DFT results

| compound | system | theory | remark | Hf 4f7/2 BE shift from the substrate signal [eV] |
|---|---|---|---|---|
| clean (-111) face of HfO₂ in the monoclinic phase | surface Hf atom (bonded to 6 O, and to N of the adsorbate; 0.8 Å below the adsorbate-free surface's top heavy atom; one of 2 alike) beside intact adsorbed Hf(NMe2)4, adsorbate coverage of 0.76 per nm² | HSE06 ΔSCF on r²SCAN+rVV10 geometries | its lab check passed, but had no case like this; less sure for a transition metal in a compound | -0.22 |